Computed values

| Compound | Space group | Case | Theory | Result |
|---|---|---|---|---|
| gold(I) iodide | P42/ncm | nanosheet, N = 3 layers | HSEsol | electron affinity (EA) 3.3 eV |
| MoRu | P-6m2 | - | SevenNet-l3i5 (machine-learned potential) | cell volume per atom 15 A^3/atom |
| (11-20) AsP surface | R3m | 5.4 Å slab | PBE+D3(BJ) | electron affinity (EA) 4.6 eV |
| ferroelectric LiTaO3 | R3c | (11-20) surface, 10.3 Å film | PBEsol | electron affinity (EA) 3.4 eV |